First-principles data

Compound & System & Theory & Remark & Shortest interfacial Br-Ti bond, adsorbate Br to substrate Ti [Å] \\
\hline
HBr on clean TiC(100) & coverage 0.82 per nm², intact & rev-vdW-DF2 & at best metastable, as a reacted form is lower in r2SCAN+rVV10 & 3.01 \\